DFT results

## monoclinic Mo2ReS5Te (Cm, No. 8)
rVV10 results
computed energy band gap: 0.0 eV

## trigonal AlSnO3 (P-31m, No. 162), Cd incorporated on the Al sublattice (CdAl), 1 in 6
DFT (PBEsol) results
substitution energy E_sub: 7.7 eV

## MgCdSeTe (R3m), Bi substituting for Cd, 1 in 16
r²SCAN+rVV10 results
remark: doubtful: the moment doesn't fit the electron count, so bands are partly filled on this k-mesh
computed largest gap near E_F: 1.505 eV
computed energy gap between occupied and unoccupied states: 0.000 eV

## Hf4SiC2 (P21/m)
r²SCAN+SOC results
density of states within about 0.4 eV of the Fermi energy: 0.370 states/eV per atom